DFT results

BeP2 (beryllium diphosphide) (space group C2/c), Ga-for-Be substitution (Ga_Be) (site 2 of 2), substitution level 1/8 by LDA -> calculated maximum gap around the Fermi energy 0.723 eV, calculated ε(lowest unoccupied) − ε(highest occupied) 0.000 eV
AlCoIrTa (space group R3m) by r2SCANh -> calculated maximum gap around the Fermi energy 1.073 eV, calculated ε(lowest unoccupied) − ε(highest occupied) 1.073 eV, largest local spin magnetic moment μ_spin 1.774 μB
KH2N (space group P2_12_12) by ωB97X -> calculated maximum gap around the Fermi energy 8.489 eV, calculated ε(lowest unoccupied) − ε(highest occupied) 8.489 eV
Te (tellurium) (space group P3_121), substitutional Be (Be_Te), Be doping level: 5.56% by HSE -> calculated maximum gap around the Fermi energy 0.380 eV, calculated ε(lowest unoccupied) − ε(highest occupied) 0.000 eV [measured: undoped Te (hexagonal, P3121): band gap = 0.33 eV]